{"formula": "NiPd3Si4", "sg": "Pm", "case": "neutral Ni-on-Pd antisite (Ni_Pd) (site 3 of 3), 32 atoms per supercell, pure elements as reference", "xc": "hybrid DFT (HSE06)", "remark": "doubtful: it includes the strain energy of another functional's geometry", "formation energy [eV]": 0.4}
{"formula": "AlAs6In5", "sg": "R3", "case": "neutral interstitial Cu (Cu_i), 24 atoms per supercell, pure elements as reference", "xc": "DFT (r2SCAN)", "remark": "doubtful", "formation energy [eV]": 1.8}